Relaxed structures from a DFT study of In on Hf's site near the interface of amorphous HfO2 on amorphous In3GaZn2O8

They can include metastable forms and reference structures, such as a clean host or a free molecule. Learned potentials proposed many of the starting structures, and made any amorphous part.

A periodic cell (Ga20Hf79In61O320Zn40, net moment 1 μB), relaxed in HSE06:
520
Lattice="11 11 0 -11 11 0 0 0 26.6804" pbc="T T T"
O 4.346 5.775 0.315
In 1.72 9.238 0.268
O 4.336 16.786 0.325
In 1.716 20.244 0.261
O -5.949 11.025 0.524
O 5.037 11.032 0.532
O -7.526 8.29 0.717
O 3.483 8.284 0.711
Ga 0.831 4.073 0.752
Ga 0.828 15.078 0.758
O -0.494 5.39 0.919
O -0.495 16.397 0.914
In -1.357 1.819 0.955
In -1.372 12.83 0.957
O 0.411 7.779 1.115
Zn -5.927 12.884 1.105
Zn 5.058 12.889 1.112
O 0.404 18.787 1.11
O -3.967 5.308 1.427
Zn -4.099 7.393 1.421
Zn 6.899 7.399 1.419
O -3.97 16.31 1.425
O -3.571 9.673 1.474
O 7.427 9.672 1.459
O -2.148 18.356 1.55
O -2.144 7.355 1.566
In -1.393 9.4 1.794
In -1.391 20.397 1.788
O 0.603 2.586 1.911
O 0.696 10.21 1.897
In -9.093 11.943 1.925
In 1.895 11.942 1.94
O 0.599 13.591 1.916
O 0.696 21.217 1.893
O 1.943 5.065 1.962
In -6.149 9.521 1.956
In 4.847 9.523 1.959
O 1.936 16.07 1.969
In 3.663 6.524 2.096
In 3.657 17.531 2.106
Zn -3.786 11.412 2.313
Zn 7.212 11.415 2.291
In -2.103 5.272 2.356
Ga 0.735 6.457 2.402
O -7.436 13.154 2.432
O 3.554 13.154 2.439
Zn -5.059 15.134 2.446
Zn 5.936 15.135 2.441
In -2.105 16.278 2.352
Ga 0.729 17.467 2.4
O -1.766 11.416 2.484
O 9.23 11.41 2.48
O -4.552 13.288 2.513
O 6.446 13.289 2.511
O -1.825 3.21 2.775
O -5.624 7.629 2.758
O 5.378 7.63 2.752
O -1.828 14.217 2.772
O -7.891 10.413 2.919
O 3.106 10.408 2.923
Zn 3.024 3.82 3.27
O 2.121 7.362 3.258
Zn 3.021 14.823 3.275
O 2.113 18.369 3.261
O 4.606 5.042 3.439
O 4.603 16.041 3.441
O 5.763 10.71 3.545
O -5.24 10.707 3.552
O -0.509 5.982 3.656
In 1.519 9.249 3.692
O -0.514 16.989 3.652
In 1.52 20.26 3.692
O -0.756 9.102 3.884
Zn -6.799 11.846 3.851
Zn 4.202 11.844 3.85
O -0.757 20.102 3.88
In 0.002 3.349 4.007
Zn -3.233 13.448 3.975
Zn 7.763 13.443 3.973
In 0.001 14.35 4.006
O -3.108 5.632 4.243
O -3.11 16.633 4.241
O 0.648 1.281 4.315
O 0.651 12.28 4.311
In -1.072 11.12 4.527
In 9.926 11.12 4.524
In -5.247 6.586 4.664
In 5.754 6.585 4.663
In -1.78 7.393 4.671
In -1.78 18.396 4.675
O 1.848 3.997 4.754
O 1.844 14.998 4.759
O -3.738 8.104 4.869
O 7.263 8.106 4.863
O -3.005 11.683 4.943
O 7.994 11.682 4.946
In -4.387 9.941 5.329
In 6.614 9.943 5.323
O -7.546 12.312 5.511
O 3.453 12.315 5.508
O -1.2 3.682 5.642
O -1.202 14.68 5.64
O 3.815 6.907 5.669
O -9.175 9.303 5.741
O 1.823 9.294 5.739
O -3.939 14.102 5.686
O 7.062 14.101 5.686
O 3.812 17.91 5.671
Ga -2.913 4.659 5.857
Ga -2.914 15.661 5.856
In 2.594 5.259 6.222
In 2.591 16.261 6.225
O -6.279 9.71 6.324
O 4.719 9.71 6.314
In -9.488 12.099 6.259
In 1.512 12.104 6.259
O -4.689 5.522 6.353
O -4.686 16.524 6.355
Ga -7.67 8.471 6.513
Ga 3.332 8.469 6.51
O -0.37 11.017 6.532
O 10.628 11.014 6.531
O -1.114 7.91 6.553
O -1.113 18.91 6.555
Ga -6.756 11.405 6.921
Ga 4.242 11.404 6.915
Zn -5.495 14.599 6.883
Zn 5.503 14.6 6.881
Zn 0.3 9.156 6.98
In -3.388 12.428 6.953
In 7.61 12.426 6.957
Zn 0.301 20.157 6.983
O -3.579 10.365 7.208
O 7.415 10.362 7.205
O -5.446 12.574 7.405
O 5.551 12.574 7.4
O 3.832 4.266 7.497
O -2.192 5.3 7.457
O 1.015 5.497 7.488
O 3.83 15.267 7.498
O -2.189 16.299 7.456
O 1.01 16.5 7.489
In -0.432 3.959 7.667
In -0.434 14.959 7.669
O 0.839 2.233 7.92
Ga -1.858 7.032 7.946
O -8.278 11.273 7.917
O 2.72 11.27 7.909
O 0.839 13.237 7.919
Ga -1.855 18.03 7.948
O -1.931 2.302 8.069
O -1.933 13.303 8.07
Zn -4.641 6.055 8.175
O 2.805 8.101 8.239
Zn -4.638 17.05 8.179
O 2.801 19.105 8.242
In -0.713 11.565 8.573
In 10.291 11.567 8.57
O 7.533 7.546 8.741
O -3.467 7.552 8.741
O -4.668 15.078 8.812
O 6.328 15.083 8.811
O 0.466 9.753 8.863
O 0.464 20.755 8.867
Zn 1.474 6.708 8.983
Zn 1.468 17.711 8.983
In 7.023 9.649 9.089
In -3.972 9.663 9.097
O -0.594 7.007 9.29
O -0.596 18.011 9.297
Zn -5.578 12.32 9.424
Zn 5.417 12.316 9.417
Zn -8.874 12.919 9.36
Zn 2.123 12.923 9.359
In 4.302 4.462 9.546
In -8.394 9.772 9.534
In 2.608 9.768 9.527
In 4.3 15.465 9.548
O -5.986 10.388 9.584
O 5.011 10.384 9.575
In -2.986 3.352 9.749
O -1.968 10.034 9.742
O 9.026 10.033 9.735
O -3.71 12.242 9.738
O 7.285 12.251 9.726
O -0.972 4.223 9.789
O -5.736 6.419 9.832
O 5.264 6.413 9.839
In -2.983 14.347 9.754
O -0.972 15.225 9.796
O -7.019 13.452 9.889
O 3.98 13.453 9.885
O 2.659 5.643 10.254
Ga -0.502 8.789 10.259
O 2.656 16.651 10.253
Ga -0.508 19.792 10.264
O -0.584 1.189 10.52
O -0.586 12.197 10.517
O 1.325 8.026 10.706
O -8.691 11.437 10.743
O 2.314 11.436 10.731
O 1.324 19.035 10.71
Ga -1.206 5.892 10.778
Ga -1.207 16.893 10.787
In 6.997 7.043 10.996
In -3.999 7.05 10.987
In 3.772 18.175 11.141
O 1.645 2.953 11.188
O -2.998 5.26 11.163
In 3.773 7.163 11.156
O -4.351 9.071 11.169
O 6.638 9.061 11.16
O 1.647 13.958 11.191
O -3.002 16.256 11.161
O -1.842 7.65 11.325
In -2.477 11.572 11.268
In 8.515 11.571 11.25
O -1.847 18.65 11.333
O -7.429 9.142 11.543
O 3.569 9.135 11.543
Ga 5.158 10.118 11.539
In -0.396 3.019 11.578
Ga -5.837 10.126 11.552
In -0.396 14.025 11.589
O -2.493 2.697 11.768
Zn -10.251 11.373 11.846
Zn 0.756 11.375 11.835
O -2.495 13.699 11.775
In -7.444 12.912 11.924
In 3.557 12.913 11.917
O 4.048 4.055 12.123
In 2.032 4.769 12.111
O -0.201 9.676 12.074
O 4.041 15.064 12.111
In 2.026 15.779 12.114
O -0.211 20.677 12.084
O -0.131 5.219 12.165
O -5.575 11.888 12.229
O 5.425 11.879 12.214
O -0.117 16.236 12.167
O -5.592 6.75 12.546
O 5.407 6.733 12.564
In 1.32 8.32 12.782
In 1.318 19.318 12.783
Zn -2.958 4.205 12.904
Zn -2.983 15.206 12.903
O 8.062 10.694 13.03
In -1.877 8.787 13.082
O -2.917 10.697 13.059
O -0.16 12.508 13.14
In -1.887 19.781 13.095
O -0.177 1.511 13.154
O 2.593 6.587 13.158
O 2.605 17.596 13.166
Ga 4.973 5.079 13.298
Ga 4.972 16.099 13.27
O -8.384 12.003 13.564
O 2.635 11.989 13.552
O -5.79 9.865 13.669
O 5.216 9.856 13.672
O 6.392 15.108 13.808
O -0.301 7.484 13.851
O -4.606 15.101 13.864
O -0.297 18.498 13.865
O 1.233 3.931 13.957
Zn 5.879 8.044 13.997
Zn -5.125 8.059 13.98
O 1.224 14.941 13.966
O -3.268 7.745 14.105
O -3.267 18.731 14.125
Hf -4.643 11.444 14.225
Hf 6.359 11.433 14.193
Zn -7.621 10.365 14.325
Zn 3.378 10.358 14.328
O -1.806 4.595 14.415
Hf -0.032 5.576 14.366
O -1.81 15.658 14.363
Hf -0.043 16.594 14.391
O -8.767 8.77 14.649
O 2.248 8.756 14.644
Hf 1.186 2.028 14.682
Zn -1.194 11.688 14.699
Zn 9.783 11.735 14.695
Hf 1.203 13.036 14.664
O 4.287 5.307 15.014
O 4.315 16.31 15.004
O -5.799 12.939 15.123
O 5.215 12.948 15.095
Hf 3.132 6.998 15.347
O 0.492 10.864 15.345
Hf 3.136 18.007 15.344
O -10.512 10.954 15.389
O 8.064 11.489 15.384
O -2.941 11.601 15.391
Zn -2.715 6.725 15.579
Zn -2.738 17.679 15.604
O -0.559 2.445 15.66
O -6.104 7.983 15.674
O 4.88 8.001 15.686
O -0.484 13.316 15.679
O 1.477 5.929 15.817
Hf -5.191 14.924 15.839
Hf 5.816 14.918 15.778
O 1.49 16.923 15.829
O -0.996 5.955 16.247
O -5.128 10.763 16.18
O 5.86 10.796 16.174
O -8.552 13.355 16.236
O 2.488 13.373 16.218
O -7.875 10.709 16.284
O 3.129 10.715 16.287
In -1.697 14.789 16.347
O -0.999 17.007 16.301
Hf -1.736 3.872 16.436
O -4.059 5.472 16.395
O 7.48 13.837 16.398
O -4.191 16.564 16.443
O -3.598 13.871 16.555
Hf -9.632 9.746 16.674
Hf 1.374 9.732 16.673
Hf -6.673 12.204 16.849
Hf 4.325 12.238 16.834
O -3.355 7.954 17.071
O 7.599 8.013 17.057
Hf -5.186 8.944 17.204
Hf 5.776 9.015 17.186
O 2.487 7.835 17.282
Hf -3.222 11.961 17.347
Hf 7.778 11.952 17.315
O 4.64 14.428 17.346
O 2.495 18.844 17.268
O -0.206 8.292 17.392
O -6.421 14.424 17.371
O -0.195 19.323 17.387
O 0.154 4.129 17.593
Hf 0.636 6.414 17.639
O 0.188 15.136 17.628
Hf 0.651 17.43 17.643
O -1.529 10.705 17.665
O 9.461 10.712 17.662
Hf 2.047 3.326 17.909
Hf 2.047 14.339 17.891
O -1.749 2.106 18.236
O -2.353 4.68 18.215
O -2.344 15.727 18.178
Hf -1.959 8.831 18.345
O -5.084 12.267 18.332
O 5.935 12.302 18.311
Hf -1.96 19.836 18.319
Hf -3.913 6.036 18.358
O -5.688 7.399 18.436
O -1.79 13.067 18.365
Hf -4.084 17.188 18.353
O 5.282 7.441 18.451
O -6.506 9.9 18.529
O 4.474 9.933 18.542
O -3.781 10.04 18.536
O 7.208 10.065 18.528
O -9.717 10.691 18.471
O 1.292 10.686 18.473
O 2.18 5.203 18.715
O -7.644 12.872 18.683
O 3.365 12.903 18.679
O 2.209 16.204 18.722
O 0.901 2.158 19.125
O 0.904 13.151 19.124
Hf -0.514 0.59 19.22
Hf -0.514 11.563 19.246
O -4.937 15.771 19.291
O 5.991 15.818 19.339
Hf -0.936 3.699 19.43
Hf -7.383 8.155 19.38
Hf 3.572 8.194 19.409
Hf -5.766 13.98 19.45
Hf 5.239 14.011 19.447
Hf -0.842 14.646 19.45
O -0.309 5.893 19.512
O -2.645 7.208 19.506
O -0.324 16.865 19.492
O -2.656 18.188 19.461
O 1.495 18.727 19.741
O 1.498 7.748 19.775
O -0.983 9.513 20.006
Hf -5.106 10.704 20.041
Hf 5.904 10.725 20.044
O -0.997 20.505 19.989
Hf -8.511 11.682 20.096
Hf 2.505 11.689 20.083
O -4.188 13.424 20.524
O 6.822 13.44 20.514
Hf 1.531 5.795 20.635
O 3.636 6.587 20.649
Hf 1.544 16.8 20.635
O -1.167 1.963 20.696
O -2.282 4.512 20.729
O -8.293 9.719 20.736
O -6.492 12.046 20.732
O 4.516 12.055 20.729
O -2.269 15.463 20.672
O 3.626 17.587 20.67
O 2.721 9.726 20.753
O -1.126 12.945 20.75
O -5.935 9.041 20.91
O 5.077 9.057 20.914
O 0.488 4.011 21.04
O -10.372 11.198 20.999
O 0.658 11.191 21.012
O 0.519 14.998 21.039
Hf -1.695 6.353 21.142
O -6.707 14.709 21.132
Hf -1.704 17.318 21.106
Hf 0.703 9.093 21.214
O 4.303 14.702 21.156
Hf 0.695 20.083 21.181
O -3.687 10.64 21.403
O 7.326 10.651 21.399
O -8.702 12.937 21.721
O 2.317 12.931 21.719
O 0.107 6.992 21.893
O 0.095 17.976 21.861
Hf -3.493 14.487 21.985
Hf 7.493 14.494 21.993
Hf 0.315 2.162 22.077
O -2.949 7.615 22.111
Hf 0.348 13.14 22.109
O -2.945 18.599 22.076
Hf 4.392 5.504 22.226
Hf 4.398 16.502 22.233
O -4.585 5.214 22.394
O -4.586 16.21 22.36
O 2.264 5.652 22.531
O 2.262 16.642 22.534
Hf -7.104 9.144 22.593
Hf 3.913 9.152 22.604
Hf -6.845 13.156 22.649
Hf -2.791 9.529 22.679
Hf 8.223 9.513 22.652
Hf 4.162 13.16 22.659
O 1.972 8.573 22.83
O -0.772 9.414 22.809
O 1.956 19.562 22.81
O -0.764 20.4 22.792
O -2.145 16.331 23.039
O -2.138 5.362 23.078
O -6.804 11.042 23.118
O 4.211 11.049 23.126
O -2.097 2.619 23.272
O -6.205 7.381 23.276
O 4.806 7.378 23.267
O -4.806 13.373 23.256
O 6.201 13.365 23.26
O -2.111 13.617 23.293
O 4.038 4.057 23.627
O 4.043 15.06 23.641
O 0.599 0.687 23.717
O 0.611 11.68 23.736
O 0.427 3.258 23.818
Hf -3.727 6.586 23.806
Hf 1.352 6.875 23.824
O 0.427 14.255 23.832
Hf -3.726 17.577 23.78
Hf 1.352 17.87 23.818
O 8.623 10.904 24.24
O -3.714 8.646 24.277
O 7.298 8.634 24.25
O -2.381 10.917 24.26
Hf -1.281 4.221 24.553
O -7.785 12.838 24.56
O 3.215 12.837 24.57
Hf -1.29 15.221 24.556
Hf -0.486 10.256 24.703
Hf -3.468 12.711 24.674
Hf 7.548 12.699 24.665
Hf -0.479 21.253 24.682
O -7.255 9.211 24.846
O 3.765 9.21 24.846
O -0.058 5.916 24.913
O -4.863 11.196 24.933
O 6.144 11.195 24.944
O -0.061 16.914 24.899
O -5.237 5.815 25.006
O 5.77 5.806 24.988
O 2.819 6.313 25.038
O 2.812 17.318 25.043
O 0.593 8.514 25.244
O 0.595 19.511 25.236
Hf 1.171 1.908 25.255
Hf -6.869 11.126 25.26
Hf 4.133 11.128 25.269
Hf 1.172 12.91 25.276
O -2.562 17.229 25.449
O -2.964 3.507 25.476
O -2.573 6.241 25.483
O -2.964 14.51 25.494
Hf 3.849 4.337 25.596
Hf -6.506 7.404 25.589
Hf 4.503 7.396 25.581
Hf 3.848 15.348 25.608
Hf -3.703 9.906 26.082
Hf 7.31 9.892 26.064
O -0.144 0.573 26.187
O -0.406 3.123 26.208
O -1.698 9.156 26.222
O -0.154 11.582 26.202
O -0.409 14.13 26.214
O -1.693 20.151 26.208
O 2.162 3.519 26.276
Zn -4.237 4.686 26.305
O 2.162 14.521 26.286
Zn -4.247 15.69 26.305
Hf -0.968 7.114 26.367
O -5.734 14.188 26.396
O 5.262 14.203 26.417
Hf -0.967 18.114 26.355
O 6.058 8.304 26.542
O -8.617 11.301 26.503
O 2.377 11.296 26.506
O -4.957 8.315 26.563
O -3.052 11.969 26.63
O 7.966 11.963 26.619
